Computed values

GGA-PBEsol gives K₂SiBr₆ (I4/m) a k (193 nm) of 1.335 and a n_avg (long-wavelength limit, mean over directions) of 1.881.
HSE06 predicts that Cs₄Pb₂Cl₄IBr₃ (Amm2) (remark: doubtful) has a k (193 nm) of 0.876.
r²SCAN predicts that Au (Fm3̄m) (under biaxial strain of -1.5% in the (111) plane) has a k (193 nm) of 1.313.
GGA-PBEsol predicts that LuTaO4 (I41/amd) has a k (193 nm) of 1.401.
GGA-PBEsol gives orthorhombic perovskite CdTiO₃ (Pnma) (remark: doubtful: two programs disagree under PBEsol) a k (193 nm) of 1.240.
r²SCAN gives SrB₂PtO₆ (R3̄) (remark: doubtful: two programs disagree under PBEsol) a k (193 nm) of 0.441.
r²SCAN predicts that Pt₄CuAl₅ (P4/mmm) has a k (193 nm) of 1.722.
GGA-PBEsol gives ScAg₂BiS₄ (P2/m) a k (193 nm) of 1.851.
LDA gives Zn₈SeTe₇ (Pmm2) (+3.6% [100]/[001] shear strain) (remark: doubtful) a k (193 nm) of 2.461.
r²SCAN gives PtTl₂F₆ (P3̄m1) (remark: doubtful: two programs disagree under PBEsol) a k (193 nm) of 0.922.
HSE06 gives NaScW₂O₈ (P3̄m1) (remark: doubtful: two programs disagree under PBEsol) a k (193 nm) of 0.431.
r²SCAN gives Hf2ZrSiO8 (P-42m) (remark: doubtful: two programs disagree under PBEsol) a k (193 nm) of 0.558.
BEEF-vdW gives Cd₂GeO₄ (I4/mmm) a k (193 nm) of 0.965.
SOGGA gives NaAs4N3O6 (P6/mmm) a k (193 nm) of 1.371, a n_avg (long-wavelength limit, mean over directions) of 1.896 and an optical birefringence (extraordinary minus ordinary) of -0.165.
r²SCAN predicts that NbRh2Zn (I4/mmm) (+5.4% shear strain between [001] and [110]) (remark: doubtful: two programs disagree under PBEsol) has a k (193 nm) of 2.471.
GGA-PBEsol gives In₃Al₂P₅ (R3m) a k (193 nm) of 2.591.
G0W0+BSE gives MgHF (Pmn21) a k (193 nm) of 0.000.
GGA-PBEsol predicts that Pb2AlTaO6 (Fm-3m) has a k (193 nm) of 2.193, a n_avg (long-wavelength limit, mean over directions) of 2.566 and an optical birefringence (extraordinary minus ordinary) of 0.000.
r²SCAN predicts that CaTiCl₆ (R3̄) has a k (193 nm) of 1.092.
r²SCAN gives cubic double perovskite Sr₂AlTaO₆ (under biaxial strain of +1.5% in the (110) plane) (remark: doubtful: two programs disagree under PBEsol) a k (193 nm) of 0.740.
HSE06+BSE gives Kr (Fm3̄m) (pressurized to 6 GPa) a k (193 nm) of 0.000.
r²SCAN gives BiAlF₆ (R3̄) (remark: doubtful: two programs disagree under PBEsol) a k (193 nm) of 0.259.
MS-B86bl predicts that SrRhO₃ (P6₃/mmc) (remark: doubtful) has a k (193 nm) of 1.352.
GGA-PBEsol predicts that Nb₂MoO₈ (Cmm2) has a k (193 nm) of 0.955.
GGA-PBEsol predicts that SrPb₂Te₃ (P3̄m1) has a k (193 nm) of 1.436.
GGA-PBEsol gives ZrRuFeGe (F4̄3m) a k (193 nm) of 2.349.
EV93 predicts that InAlW2O8 (P-3m1) has a k (193 nm) of 1.393, a n_avg (long-wavelength limit, mean over directions) of 1.777 and an optical birefringence (extraordinary minus ordinary) of -0.043.
GGA-PBEsol gives ScGeNO2 (Imma) a k (193 nm) of 1.721.
GGA-PBEsol gives As₄GeS₈ (F4̄3m) a k (193 nm) of 2.175.
GGA-PBEsol gives CdSnO₃ (R3̄c) a k (193 nm) of 0.923.
GGA-PBEsol predicts that CuSiPS (R3m) has a k (193 nm) of 2.351.
GGA-PBEsol gives Sr₂SH₂ (P3̄m1) a k (193 nm) of 1.447.